LaLi$_2$AgP$_2$ in P$\bar{3}$m1, -3% uniaxial strain along [0001]
functional: Hartree-Fock
calculated band gap E$_g$: 5.91 eV

SiO$_2$ (silicon(IV) oxide) in Ama2
functional: hybrid DFT (HSE06)
calculated band gap E$_g$: 7.47 eV
measured: SiO2 (amorphous): band gap 8.9 eV (approximate)

AlCdSbSe in R3m, -2.4% biaxial strain in the (0001) plane
functional: hybrid DFT (HSE06)
calculated band gap E$_g$: 1.15 eV

Ga$_4$SrO$_7$ in C2/c, +1.5% uniaxial strain along [010], other dimensions held
functional: DFT (PBEsol)
calculated band gap E$_g$: 2.49 eV

ordered ZnS$_{0.5}$Se$_{0.5}$ in P3m1, +1% biaxial strain in the (0001) plane, other dimensions held
functional: OFR2
calculated band gap E$_g$: 1.65 eV

BiFeB2O6 in R-3, on the lattice of YFeB2O6
functional: r2SCAN-L
calculated band gap E$_g$: 0.61 eV

H$_2$HgF$_4$ in C2/m, at 3 GPa
functional: PBE0
calculated band gap E$_g$: 5.02 eV

SrMoO$_4$ (strontium molybdate(VI)) in C2/c, on the lattice of HgMoO4
functional: r2SCAN+D3(BJ)-ATM
calculated band gap E$_g$: 3.37 eV